Task: estimate the r2SCAN result for hexagonal AsCaCu in P-6m2.
Answer: mean density of states in a window of roughly ±0.2 eV centred on E_F 0.235 states/eV per atom, Fermi-surface average of v_F 4.010 10⁵ m/s, G_VRH 43.52 GPa, aggregate Young's modulus Y (VRH) 108.3 GPa, C11 167.0 GPa and C12 56.33 GPa

Q: What does HSE06 give for orthorhombic K2PdSe2 in Immm?
A: The calculated band gap is 1.67 eV.

Task: estimate the HSE06 result for tetragonal ordered Cd0.25Hg0.25Zn0.5S in I-42m (ε_[001] = +1%, uniaxial).
Answer: calculated band gap 2.01 eV

Task: estimate the optB88-vdW result for monoclinic PbS3 in P2_1/m.
Answer: calculated direct band gap 0.353 eV